DFT results

ScIn2N3 (space group P3m1), neutral In monovacancy (site 2 of 2), supercell size: 24 atoms | HSE06 hybrid DFT | calculated widest gap near the Fermi level 0.988 eV | calculated gap between filled and empty levels 0.988 eV | net spin moment of the cell 3 μB | largest spin moment on one atom 0.551 μB
Sc8As3PSb4 (space group I4/mmm) | MACE-MPA-0 (machine-learned potential) | transverse speed of sound in a polycrystal 3.036 km/s | elastic Debye temperature 352.3 K
Cd2Zn2SeTe3 (space group C2), I substituting for Te (site 1 of 2), 1/12 substitution | r2SCAN meta-GGA | lattice constant a 13.80 Å | lattice constant b 6.310 Å | lattice constant c 6.298 Å | mean distance from the doped site to its 4 nearest neighbours 2.979 Å | change in volume per atom 1.948 %
Sc4Hf5ZrCo4 (space group P1) | HSE06 hybrid DFT (remark: doubtful: it includes the strain energy of another functional's geometry) | energy of mixing from Sc2Zr3Co2 and Sc2Hf3Co2 in the C2/m structure 1.059 meV/atom